DFT results

Q: What does r2SCAN+rVV10 give for Pm-3m TbHg(110) on Pnma Ni2Si(100)?
A: The work of separation W_sep is 3.37 J/m², the shortest nearest-neighbour distance across the interface is 2.50 Å and the Φ(TbHg) − Φ(Ni2Si) is -0.86 eV.

Task: estimate the r2SCAN+rVV10 result for an AgInS2(110)/InGaAs2(112) [zincblende (110)] stack, fit 2 (remark: not checked against measurements).
Answer: valence band offset ΔEv (positive if lower in InGaAs2) -0.65 eV and conduction band offset ΔEc (positive if lower in InGaAs2) -0.10 eV